Computed values

When Cr2NbN2 in P-3 is calculated with r2SCAN+rVV10, the bulk modulus B_0 is 162 GPa.